First-principles data

PdCuSn2 [P-3m1], (11-20) surface, 4.1 Å film / DFT-r2SCAN / mean distance to the nearest neighbour 2.629 Å / distance between the film's outermost nuclei 2.873 Å / shortest distance between two atoms 2.618 Å
MgCd4Se5, (010) film, about 9 Å thick ({110} on the underlying cubic axes) / GAM / electron affinity 4.06 eV
Al1 La2 Mg1 [No. 225], (110) surface plane, 10.8 Å thick / DFT-HSE06 / calculated band gap 0.00 eV
HfZr2PtAu2Al3 [Amm2] / DFT-PBEsol / density of states within about 0.4 eV of the Fermi level 0.426 states/eV per atom / shear modulus (Hill average) 74.28 GPa / Young's modulus (Hill average) 192.2 GPa / Poisson's ratio (Hill average) 0.294
C2 Cr4 Ge1 In1 [No. 187], neutral In(i), supercell of 32 atoms / DFT-r2SCAN (remark: doubtful) / density of states within about 0.4 eV of the Fermi level 0.516 states/eV per atom / spin polarisation near the Fermi level 17.22 % / net spin moment of the cell 17.6 μB / largest spin moment on one atom 2.023 μB
Hf5 Si3 [No. 193] / WC / density of states within about 0.4 eV of the Fermi level 0.487 states/eV per atom
In3Cu2Co2Sb3 [P3m1], (11-20) surface, 6.2 Å film / MACE-MPA-0 (machine-learned potential) / surface energy 0.60 J/m2
Sc2HfIn3 [P4/mmm], (101) surface, 12.2 Å film / r2SCAN+D3(BJ)-ATM / surface energy 1.53 J/m2
Ag1 Mg1 Sr2 [No. 123], (110) surface plane, 5.5 Å thick / DFT-PBEsol / work function 2.51 eV
monoclinic fergusonite LuNbO4, (010) surface plane, 10.8 Å thick / DFT-HSE06 / calculated band gap 5.07 eV
Au4 Ga4 Ni3 Pd1 Pt4 [No. 107] / DFT-HSE06 / calculated band gap 0.00 eV
O3 Sn2 [No. 148] / sX-LDA / calculated smallest direct gap 3.121 eV